Simulation summary

With ωB97M-V/SMD//B3LYP-D4 with no outer waters, we obtain for the aqueous conversion of [Ce(C2O4)(OH)(H2O)5]⁺ (square antiprismatic, singlet, ligand bound by 2 carboxyl O) to [CeO(C2HO4)(H2O)4]⁺ (pentagonal bipyramidal, singlet, ligand bound by 2 carboxyl O, protonated at carboxyl O) (balanced by liquid water; ligand, in any protonation state: oxalate) (remark: not checked against measurements) a change in standard Gibbs free energy at 25 °C of 6.7 kJ mol⁻¹.
Calculations on the aqueous conversion of [B(H3SiO4)2(OH)] (trigonal planar, singlet, ligand bound by 2 O, protonated at O ×6) to [B(H3SiO4)2(OH)(H2O)] (tetrahedral, singlet, ligand bound by 2 O, protonated at O ×6) (balanced by liquid water; ligand, in any protonation state: silicate) with ωB97M-V/SMD//B3LYP-D4 with no outer waters (remark: not checked against measurements) yield a change in standard Gibbs free energy at 25 °C of 24.7 kJ mol⁻¹.
With LC-ωPBE-D3(BJ)/SMD//B3LYP-D4 with no outer waters, we obtain for the aqueous conversion of [Co(NH2OH)3(H2O)3]²⁺ (octahedral, quartet, ligand bound by 1 O on N and 2 amine N, protonated at O on N ×2 and amine N) to [Co(NH2OH)3(H2O)3]²⁺ (octahedral, quartet, ligand bound by 2 O on N and 1 amine N, protonated at O on N and amine N ×2) (ligand, in any protonation state: hydroxylamine) (remark: not checked against measurements) a change in standard Gibbs free energy at 25 °C of 8.0 kJ mol⁻¹.
Calculations on the aqueous conversion of [Ga(C9H6NO)(H2O)4]²⁺ (octahedral, singlet, ligand bound by 1 phenolic O and 1 ring N) to [Ga(C9H7NO)(OH)(H2O)4]²⁺ (octahedral, singlet, ligand bound by 1 phenolic O, protonated at ring N) (balanced by liquid water; ligand, in any protonation state: 8-hydroxyquinolinate) with r2SCAN-D4/SMD//B3LYP-D4 with no outer waters (remark: not checked against measurements) yield a change in standard Gibbs free energy at 25 °C of 18.7 kJ mol⁻¹.